Simulation summary

| formula | symmetry | case | theory | remark | result |
|---|---|---|---|---|---|
| bare Ru(0001) facet | - | reaction SiMe3(NMe2) → SiMe3* + NMe2* (dissociative adsorption), A = 1.01 nm² per surface cell | r²SCAN+rVV10 | not checked against measurements | product energy referenced to the separated reactants, at the energetically preferred site found -2.16 eV |
| O-covered Ir(111) (0.25 ML, fcc sites, 2×2) | - | N atom (in C4H12N2Si; bonded to 2 C and Si) of reacted SiH2(NMe2)2 (split into C4H12N2Si (on Ir and O), H (on O) and H (on Ir)), adsorbed at an areal density of 0.98/nm² | RPBE ΔSCF on r²SCAN+rVV10 geometries | not checked against measurements; other products may be lower | core-level N 1s binding-energy shift (relative to N bonded to 2 C and Si in gaseous SiH2(NMe2)2, after adding the adsorbate-free surface's work function) -0.17 eV |
| 4H-SiC | P63mc | Pd on Si's site, 4H polytype, charge -2, spin 1, on the hexagonal site of Si, about C3v symmetry, nucleus: Si with 4 C at 1.83 to 1.90 Å, 3.07 Å from the atom with the most spin, mean of 6 alike | DD-PBE0 on HSE06 geometries | the ground state is unsure | atomic spin population (Voronoi partitioning) 0.026 electrons |
| free-standing (001) slab of polar orthorhombic (Pca21) Hf₀.₅Zr₀.₅O₂ with 6 cation layers | - | P along c, Hf/Zr alternating planes, 1×2, +P face capped with 2 OH⁻ and −P face with 2 H⁺, 2×Lu_Hf and 1×V_O per 53 Å² cell, dopants in the topmost cation layer at the OH⁻-capped +P face | r²SCAN on r²SCAN+rVV10 geometries | the same calculation in r2SCAN+rVV10 missed its lab check; includes a lasting rearrangement of the host; includes a rearrangement of a face with the dopants in the middle | Lu segregation energy relative to the film center, negative when favorable -0.021 eV per Lu |